compound	space group	system	functional	result
ordered Na₀.₅Li₀.₅NbO₃	R3	-3.6% biaxial strain in the (0001) plane, other dimensions held	GGA-PBEsol	mean distance to the nearest neighbour 1.923 Å; shortest distance from Nb to its first shell of neighbours 1.869 Å; longest distance from Nb to its first shell of neighbours 2.078 Å
Sr2Hg4CdIn	R-3m	+0.8% uniaxial strain along [1-100]	GGA-PBEsol	lattice constant a 5.248 Å; lattice constant c 25.67 Å; density 9.859 g/cm³; mean distance to the nearest neighbour 3.175 Å; shortest distance from In to its first shell of neighbours 3.209 Å; longest distance from In to its first shell of neighbours 3.712 Å